Simulation summary

Q: What does r²SCAN+rVV10 give for the band of the rock of CH3 bonded to Si (mixed with the bend of OH bonded to Si; antisymmetric Si-C stretch of CH3 bonded to Si; the highest in wavenumber of 3 such; 11 modes per cell) on amorphous SiO2 bearing 2.1 O-bound trimethylsilyl (TMS) groups and 2.1 OH per square nanometer (1.5 nm² cell) (remark: not checked against measurements; one small patch, and a learned potential made the glass)?
A: The infrared intensity (per cell, field normal to the surface) is 210 km/mol.

Q: What does PBEsol give for the band of the As-H stretch of AsH2 bonded to Si (the higher in wavenumber of 2 such; one mode per cell) at the reacting site after the step AsH3(g) → AsH2* + H* (at the two atoms of one dimer (bare Si and bare Ge)) on clean (2 × 1) Si(001) surface (2.4 nm² cell) (remark: not checked against measurements; the product may have lower forms; rough, from few k-points)?
A: The infrared intensity (per cell, summed over both in-plane directions) is 50 km/mol.